Compound & Space group & Case & Theory & Remark & Result \\
\hline
magnesium diffusion in the Ru lattice & - & - & r²SCAN & this method missed its lab check & relative energy of substitutional Mg, referenced to the most stable Mg state there 0.00 eV; relative stability of the Mg_Ru–V_Ru pair (energy above the most stable Mg state there) 2.55 eV \\
decomposition of WO₂Cl₂* to WO₂Cl* + Cl* over silicon-terminated tetragonal WSi₂(112) with preadsorbed iodine (5.6 atoms/nm²) & - & surface cell area 1.24 nm² & RPBE//rev-vdW-DF2 & the surface itself rearranges; the layer rearranges into a lower form than its reference; an adsorbed state may be short-lived; the saddle has no imaginary mode on a rigid slab; counts from the reactant's rearranged layer; the top may be too high, as its layer is in a higher form than the reactant's; may include a further rebuilding of the surface; the reactant is unbound in this method, so this means little & intrinsic activation energy of the surface step, from the adsorbed reactant 0.53 eV \\
surface-fluorinated β-Ga₂O₃(010), 11.6 F nm⁻² & - & ligand transfer F* + SiHCl(CH3)2 → H* + SiFCl(CH3)2, which hands H to a top Ga atom (originally bonded to 3 F and 2 O), 1.37 nm² surface cell & rev-vdW-DF2//r2SCAN+rVV10 & r2SCAN+rVV10 missed its lab check on barriers; a more strongly bound state lies off this path; the surface is metastable, as it has a lower form & effective barrier including desorption, defined as the largest rise from any state to a later state 0.74 eV \\
amorphous 10:1:1 indium-gallium-zinc oxide & - & In atom (bonded to 6 O; to 5 O without the defect; 3.82 Å from the defect) at an O vacancy (charge 0; the missing O was bonded to 2 In and 1 Ga; nearest metals In at 1.7 Å, Ga at 1.8 Å, In at 2.6 Å, Zn at 3.7 Å and Ga at 3.8 Å) & r²SCAN & such values missed their lab check, which had only other elements; a learned potential made the glass & QCC C_Q for In-115 310 MHz; EFG asymmetry parameter η 0.03 \\
HfO₂ on SiO₂ (both amorphous) & - & Hf atom (bonded to 5 O at 1.95 to 2.20 Å and 1 H at 2.02 Å; bonded to the added H; 0.8 Å into the amorphous HfO2 from the interface) at an O vacancy with added H (charge +1; 1.2 Å into the amorphous HfO2 from the interface) in a stack & r2SCAN ΔSCF on HSE06 geometries & atoms' shifts narrowly missed their lab check; one small model of the interface; the frozen core made Hf's shifts 21% too large in test molecules & ΔBE(Hf 4f) vs. the interior mean of defect-free amorphous HfO₂ 0.32 eV \\
alpha-Al₂O₃ & - & Cu interstitial complexed with La at the Al position (Cuᵢ–La_Al), charge +3, spin 1, about C1 symmetry, nucleus: Cu with 6 O at 1.87 to 1.93 Å and 1 Al at 2.27 Å, part of the defect and with the most spin & DD-PBE0 on HSE06 geometries & transition-metal guests' couplings missed their lab check; the orbital term is left out, and may be large & anisotropic part (A∥ − A_iso)/2 of the ⁶³Cu hyperfine interaction -10.0 MHz \\
P vacancy near the pseudomorphic In₀.₅Ga₀.₅P/GaAs(001) interface & - & at a depth of 0.7 Å in the In₀.₅Ga₀.₅P from interface 1, with 3 Ga + 1 In as nearest neighbors & HISS & one site in one model; the same calculation in HSE06 missed its lab check & spacing of the (q/q−1) and (q+1/q) charge transition levels, U_eff = ε(q/q−1) − ε(q+1/q), at q = +2 -0.28 eV; spacing of the (q/q−1) and (q+1/q) charge transition levels, U_eff = ε(q/q−1) − ε(q+1/q), at q = +1 1.13 eV \\
amorphous 2:3:1 indium-gallium-zinc oxide & - & O atom (bonded to 1 In and 2 Ga; 3.90 Å from the defect) at interstitial H (charge -1; as a hydroxyl; nearest metals Zn at 2.3 Å, Ga at 2.5 Å, In at 2.7 Å, In at 3.0 Å and Ga at 3.1 Å) & LAK on r2SCAN geometries & such values missed their lab check; a learned potential made the glass; it may ionize in a larger cell; metals trap two of the electrons, and in HSE06 such forms are almost never as stable as charge +1; includes a lasting rearrangement of the glass & oxygen-17 quadrupolar coupling C_Q 2.70 MHz \\
MoP & P6̄m2 & vacancy-assisted Os migration, Mo-site substitutional–vacancy pair, vacancy also on the Mo site & r²SCAN & not checked against measurements; a structure wasn't relaxed in its final electronic state; activation energies built on it missed their lab check & in-plane migration barrier, (001) plane 3.95 eV; upper bound on the migration barrier for three-dimensional diffusion 5.54 eV; maximum saddle-point energy of the dopant-moving jumps, with the lowest dopant–vacancy pair as zero 3.14 eV \\
Si_Al near the a-Al₂O₃/a-SiO₂ interface & - & 5-coordinated site (all O) in amorphous Al₂O₃, 4.9 Å away from interface 2 & TASK & one site in one model; includes a wider rearrangement of the stack; the same calculation in HSE06 missed its lab check & spacing of the (q/q−1) and (q+1/q) charge transition levels, U_eff = ε(q/q−1) − ε(q+1/q), at q = +1 5.59 eV \\
gaseous V(N(CH3)2)3(CH3O) & - & - & ωB97M-V//ωB97X-D3(BJ) & - & lowest-energy spin multiplicity 2 \\
sinoite (Si₂N₂O) & - & P at the Si position complexed with F at the O position (P_Si–F_O), charge +1, spin 1/2, about C1 symmetry, nucleus: Si with 1 O at 1.61 Å and 3 N at 1.71 to 1.76 Å, 3.07 Å from the atom with the most spin & HSE06 & - & Voronoi spin population of the atom 0.008 electrons; net s-electron spin within the atom's projector augmented-wave sphere 0.001 electrons; integrated p spin density inside the atomic PAW sphere 0.002 electrons; integrated d spin density inside the atomic PAW sphere 0.002 electrons \\
clean Pd(111) surface & - & Si atom (in SiH; bonded to H, and to 3 Pd of the surface) of reacted SiH4 (split into SiH (on Pd) and 3 × H (on Pd)), adsorbed at a surface density of 0.95 × 10¹⁴ per cm² & RPBE ΔSCF on r2SCAN+rVV10 geometries & not checked against measurements; other products may be lower & Si 2p3/2 BE shift from Si with 4 bonded H neighbors in SiH₄ vapor (WF of the adsorbate-free surface added) -2.51 eV \\
amorphous Ga-Zn oxide (Ga:Zn = 5:1) & - & O atom (of a hydroxyl; neighbours Ga at 1.96 Å (which has 5 O), Ga at 1.97 Å (5 O); H at 1.005 Å; 1.01 Å from the defect) at interstitial H (charge +1; as a hydroxyl; nearest metals Ga at 2.3 Å, Ga at 2.4 Å, Ga at 2.5 Å, Ga at 2.6 Å and Ga at 3.4 Å) & LAK with a full core hole on r2SCAN geometries & such values missed their lab check; a learned potential made the glass; includes a lasting rearrangement of the glass & shift in the O K-edge absorption threshold with respect to the same atom without the defect 1.62 eV; change in oxygen K-edge X-ray absorption centroid energy from that of the same atom without the defect 1.02 eV \\
In-Zn-O in the amorphous phase (In:Zn at. ratio 5:1) & - & O atom (of a hydroxyl; neighbours Zn at 2.04 Å (which has 4 O), In at 2.25 Å (6 O), In at 2.37 Å (6 O); H at 0.969 Å; 0.97 Å from the defect) at interstitial H (charge +1; as a hydroxyl; nearest metals Zn at 2.3 Å, Zn at 2.3 Å, In at 2.5 Å, In at 2.6 Å and In at 2.7 Å) & LAK with a full core hole on r2SCAN geometries & such values missed their lab check; a learned potential made the glass & shift in the O K-edge absorption threshold with respect to the same atom without the defect 1.82 eV; change in oxygen K-edge X-ray absorption centroid energy from that of the same atom without the defect 0.89 eV \\
the reaction Al(CH3)2Cl* → Al(CH3)Cl* + CH3* on Al-terminated γ-TiAl(110) precovered with 8.8 CH3 per nm² & - & 1.37 nm² cell & rev-vdW-DF2 & this method missed its lab check on clean surfaces' barriers; the surface itself rearranges; the layer rearranges into a lower form than its reference; an adsorbed state may be short-lived; the layer has a lower arrangement that the search missed; the barrier may be too high, as the path starts above the reactants' lowest state; the saddle has no imaginary mode on a rigid slab; counts from the reactant's rearranged layer; the top may be too high, as its layer is in a higher form than the reactant's; the search may have missed a lower arrangement of the layer; may include a further rebuilding of the surface; the layer is metastable; DFT didn't follow the whole path & intrinsic activation energy of the surface step, from the adsorbed reactant 0.48 eV \\
monoclinic HfO₂ & - & N interstitial complexed with Ti at the Hf position (Nᵢ–Ti_Hf), spin magnetic moments of 0 and 1 μB in charge states +1 and 0, respectively, metastable in charge state +1 & DD-r2SCAN & a lower electronic state was found; one charge is never the lowest (negative U); the host also self-traps holes; such barriers missed their lab check, and real ones can be far lower & height of the crossing point above the initial-state minimum in the configuration coordinate diagram, hole capture at q = 0 0.12 eV; Marcus barrier for hole capture in charge state 0 0.10 eV \\
HO₂⁻-mediated oxidation of the Si-Si bond of SiF₃-Si(SiH₃)(GeH₃)₂ (cluster model for SiGe) in water & - & 3 additional explicit waters, etchant concentration 1 mol L⁻¹, via a stepwise oxidation mechanism, not the lowest route located & LC-ωPBE-D3(BJ)/SMD//B3LYP-D4 & this method missed its lab check; rough, as a constrained structure stands in for a saddle & activation free energy at 25 °C (largest rise from the reactants or any earlier minimum) 66.0 kJ/mol \\
initially bare Al(100), then modified (added F: 0.8 per nm²) & - & recoil ejection of F from the surface, kick along the outward normal to the F atom, which has 2 F-Al bonds to the surface and is outermost, 1.27 nm² cell at 0 K & PBEsol on r2SCAN geometries & the same calculation in r2SCAN missed its lab check on differences between elements' cohesive energies & frozen-geometry removal energy E_rem of neutral F 5.51 eV \\
zircon-type ZrSiO₄ & - & H interstitial complexed with F at the O position (Hᵢ–F_O), charge state -1, total spin 1/2, approximate point group C1 & r2SCAN on HSE06 geometries & - & summed spin population Σρ(F) 0.02 electrons; summed spin population Σρ(H) 0.04 electrons; summed spin population Σρ(O) 0.17 electrons; summed spin population Σρ(Si) 0.03 electrons; summed spin population Σρ(Zr) 0.74 electrons \\
In-Ga-O in the amorphous phase (In:Ga at. ratio 1:5) & - & In atom (with a share of the trapped electrons; neighbours O at 2.09, 2.18, 2.23 and 2.42 Å; nearest metal Ga at 2.58 Å; 3.24 Å from the defect) at an O vacancy holding one H (charge -1; as H on metal; the missing O was bonded to 3 Ga; nearest metals Ga at 1.7 Å, Ga at 1.8 Å, Ga at 2.2 Å, In at 3.2 Å and Ga at 3.4 Å) & r²SCAN & not checked against measurements; a learned potential made the glass; metals trap two of the electrons, and in HSE06 such forms are almost never as stable as charge +1; without the cell's charged background, about 0.2 eV higher per unit of positive charge; with the core hole its sign may differ & initial-state chemical shift of the In 1s binding energy from its mean in the defect-free film 0.13 eV; In 1s binding energy shift without final-state effects, relative to the same atom in the absence of the defect 0.50 eV \\
(101)-oriented alpha-cristobalite SiO₂ with a silanol number of 4.9 OH/nm2 (all single silanols) & - & reaction O-Pd(acac)* + H2 → O-PdH* + Hacac (co-reactant's ligand exchange; following O-H* + Pd(acac)2 → O-Pd(acac)* + Hacac; the grafted Pd is bonded to one O and one OH of the surface), 1.63 nm² supercell & transition-state theory on HSE06-D3(BJ)//r2SCAN+rVV10 & r2SCAN+rVV10 missed its lab check on barriers; the products lie above the transition state & log10 of the pseudo-first-order rate constant (s⁻¹) for reaction of a free site with the gas at 1 Torr and 100 °C -10.2; log10 of the pseudo-first-order rate constant (s⁻¹) for reaction of a free site with the gas at 1 Torr and 200 °C -7.3; log10 of the pseudo-first-order rate constant (s⁻¹) for reaction of a free site with the gas at 1 Torr and 300 °C -5.3; log10 of the pseudo-first-order rate constant (s⁻¹) for reaction of a free site with the gas at 1 Torr and 400 °C -3.9 \\
Si & Fd-3m & interstitial Ca at the perfect 60° dislocation, Burgers vector 1/2⟨110⟩, line along ⟨110⟩, glide plane (111), core structure: glide set, with a 5/7 ring and its core atoms paired along the line, one defect per 15.4 Å of line & r²SCAN & this method missed its lab check; the clean dislocation would itself be charged & binding energy to the dislocation in charge state +2 (positive = attractive) 2.92 eV \\
cubic SrTiO3 & Pm-3m & Rh on Sr's site & r²SCAN & the spin is unsure & unpaired electron count at charge +3 0.0; unpaired electron count at charge +2 1; unpaired electron count at charge +1 0.0; unpaired electron count at charge 0 1; unpaired electron count at charge -1 0.0; Rh site-projected magnetic moment inside the PAW augmentation sphere, defect charge +2 0.67 Bohr magnetons \\
a shorted capacitor of tetragonal (P4mm) BaTiO3 (001) on SrO-ended SrRuO3(001) and under Au(001) & - & 17 cation planes thick, ending in TiO2, cubic perovskite SrRuO3 and fcc Au strained to fit the film, abrupt single-domain model, polarized away from the top interface, reached by spontaneous reversal from the opposite polarity & PBEsol on r2SCAN+rVV10 geometries & not checked against measurements; sensitive to the k-mesh; a band edge is near the Fermi level in r2SCAN+rVV10, so carriers may spill into the film & Ez in the film (+z along the out-of-plane polarization) -0.3 MV/cm \\
an extra Ga atom in amorphous Zr41Si11N48 & - & relaxed from the largest voids, mean over sites & PBEsol on r2SCAN geometries & not checked against measurements; a learned potential made the glass; the glass settled further at some sites & solution energy with respect to elemental bulk Ga 0.42 eV \\
Al(CH₃)₃* dissociation to Al(CH₃)₂* and CH₃* on the Al-terminated RuAl(100) surface at a precoverage of 13.0 F nm⁻² & - & surface cell area 1.07 nm² & RPBE//rev-vdW-DF2 & the surface itself rearranges; the layer rearranges into a higher form than its reference, and a lower one may exist; any barrier to entering the layer is left out; an earlier saddle may be higher & Ea,app (from the gas-phase reactant) 0.31 eV \\
AlN & - & Al vacancy complexed with Ga at the Al position (V_Al–Ga_Al), total spin moment of 2 μB in the -1 charge state and 1 μB in the -2 charge state & r²SCAN & such values missed their lab check & emission bandwidth at 0 K for electron capture by a center of charge -1 0.43 eV; photoluminescence linewidth at 0 K for recombination of a valence-band hole with the defect in charge state -2 0.41 eV \\
migration of the complex of substitutional Ag and a vacancy on Al sites along the Σ3 (112) symmetric tilt grain boundary about [11̄0] in CsCl-structured IrAl & - & - & r²SCAN & not checked against measurements & defect segregation energy, E_seg, from the IrAl bulk to the boundary (negative for attraction) -0.32 eV \\
Cu & Fm3̄m & ordered alloy with Os substituting for 1 of 16 Cu atoms, neutral Cu₁₅Os cell with Im-3m symmetry, [110] tension, lateral contraction and shears free to relax & PBEsol & - & true tensile stress at 1% strain 1.46 GPa; true tensile stress at 2.5% strain 3.22 GPa; true tensile stress at 5% strain 5.05 GPa; true tensile stress at 6.2% strain 5.40 GPa; true tensile stress at 7% strain 5.44 GPa; true tensile stress at 7.5% strain 5.44 GPa \\
rutile (TiO₂) & - & F at the O position complexed with Al at the Ti position (F_O–Al_Ti), charge -1, spin 1/2, about C1 symmetry, nucleus: O with 1 Al at 1.88 Å and 2 Ti at 1.89 to 1.98 Å, 1.98 Å from the atom with the most spin & r2SCAN on HSE06 geometries & - & oxygen-17 quadrupole coupling constant (QCC) 1.82 MHz; Voronoi spin population of the atom -0.006 electrons \\
acid hydrolysis of the Ga–As bond in the GaAs cluster model Ga(OH)₂(H₂O)-AsH₂ by aqueous H₃O⁺ & - & 1 M etchant, +4 explicit H2O, hydrolytic cleavage & ωB97M-V/SMD//B3LYP-D4 & this method missed its lab check; includes the metal's uptake of water; the metal may hold too few waters & ΔGPC relative to isolated reactants (T = 25 °C) -6.3 kJ/mol \\